Computed values

Calculations on Cu<sub>7</sub>Be<sub>6</sub> (R-3m) with GGA-PBEsol yield a logarithmic average phonon frequency ω<sub>log</sub> of 27.6 meV, a London penetration depth λ<sub>L</sub> in the clean limit of 50 nm, an intrinsic coherence length ξ<sub>0</sub> of 904 nm and a λ × mean-squared phonon energy of 656 meV².
With G0W0 from r2SCAN, we obtain for TlIn2S4 (Fd-3m) a G0W0 band narrowing at the Fermi level (r2SCAN starting point) of -9 %, a G0W0 occupied bandwidth (r2SCAN starting point) of 7.83 eV and a quasiparticle residue Z<sub>F</sub> at the Fermi surface in G₀W₀ starting from r2SCAN of 0.64.
With r²SCAN, we obtain for Hg<sub>2</sub>WO<sub>5</sub> (P1) a bulk modulus B<sub>0</sub> of 23 GPa.
With r²SCAN, we obtain for Mg3TaON3 (R3m) a V/N of 10 A^3/atom.
Calculations on the (3 3 1) surface of lutetium oxide fluoride (F-43m) with r²SCAN yield a surface energy per unit area of 1.1 J m-2.
Calculations on Au<sub>5</sub>Si<sub>3</sub> (Cmmm) with r²SCAN yield a crystal density of 11.82 g/cc, an energy above the convex hull of competing phases of 71 meV/atom, an atomisation energy per atom of 3.81 eV/atom and a DOS at the Fermi level of 0.24 per eV per atom.
When MgSiO3 (Pbcn) is measured, the density is 3.1 g/cm³ (protoenstatite, theoretical (X-ray) density). Calculations on magnesium metasilicate (Pbcn) with r²SCAN yield a crystal density of 3.10 g/cc, an energy above the convex hull of competing phases of 6 meV/atom and an atomisation energy per atom of 6.04 eV/atom.
With r2SCAN+rVV10, we obtain for the (0 0 1) surface of Hf<sub>2</sub>Ge<sub>3</sub> (Pmmn) a surface energy per unit area of 1.4 J m-2.
Calculations on Cd<sub>2</sub>Sn<sub>2</sub>GeTe<sub>3</sub>SeS (P3m1) with r2SCANh yield a calculated E<sub>g</sub> of 1.1 eV.
With Boltzmann equation in r2SCAN+U, we obtain for Y<sub>2</sub>Cu<sub>2</sub>O<sub>5</sub> (Pnma) an off-diagonal share of the phonon thermal conductivity at 300 K in an r2SCAN+U BTE calculation of 6.91 % and a mean phonon Γ/ω at 300 K (r2SCAN+U BTE) of 2.42 %.
With r²SCAN, we obtain for Ba5Bi6O18 (C2/c) a formation energy per atom of -1.8 eV/atom.
Calculations on MgCrRhS<sub>4</sub> (Imma) with r²SCAN yield a bulk modulus B<sub>0</sub> of 97 GPa.
With HSE, we obtain for InS<sub>9</sub> (R-3) a V/N of 25 A^3/atom.
With r²SCAN, we obtain for Sc<sub>2</sub>Mg<sub>3</sub>Ga<sub>6</sub>Al<sub>9</sub> (R-3m) an elastic shear modulus of 48 GPa and a tensile modulus of 120 GPa.
Calculations on zirconium orthogermanate (I4<sub>1</sub>/a) (wavelength: 193, thickness: 1200, diameter: 40, bias: 3, gap: HSE06, bands: semilocal) with a photodiode's simulation (drift-diffusion, with HSE06's gap and AMSET on r2SCAN's bands) yield a photodiode cut-off frequency of 4.84 GHz, a quantum efficiency at a wavelength of 193 nm of 100 %, a product of 3 dB bandwidth and QE of 4.84 GHz and a photocurrent density at saturation of 1016.2 A/cm².
Calculations on In<sub>2</sub>GeS (Pna2<sub>1</sub>) (temperature: 900, bands: hse06, carriers: holes, doping: 19) with perturbation theory (r2SCAN) yield an optical dielectric constant (AMSET input) of 11.4.
With GGA-PBEsol, we obtain for the (1 1 0) surface of ScCuBe<sub>4</sub> (Cmmm) a surface energy per unit area of 2.2 J m-2.
Calculations on Ga3AlSe4 (P3m1) with HSE yield a calculated E<sub>g</sub> of 2.1 eV.
Experimentally, In2Se3 (R-3m) has a band gap of 1.42 eV (β, single crystal, extrapolated to 0 K, assuming intrinsic conduction, electrical conductivity). Calculations on indium sesquiselenide (R-3m) with HSE06+D3 yield a calculated E<sub>g</sub> of 0.4 eV.
With r²SCAN, we obtain for Sc<sub>3</sub>TiB<sub>8</sub> (Cmmm) a V/N of 10 A^3/atom.
With r2SCAN+U, we obtain for CsTlTi4V6O24 (P21) a calculated E<sub>g</sub>^dir of 2.78 eV.
With r²SCAN, we obtain for Ba<sub>4</sub>Ca<sub>2</sub>NdAgHf<sub>8</sub>O<sub>24</sub> (Pm) a V/N of 14 A^3/atom.
Calculations on ZnAl<sub>2</sub>SnP<sub>4</sub> (I-42m) with r²SCAN yield a formation energy per atom of -0.5 eV/atom.
Calculations on Ga3Rh5O12 (R3) with r²SCAN yield a formation energy per atom of -1.3 eV/atom.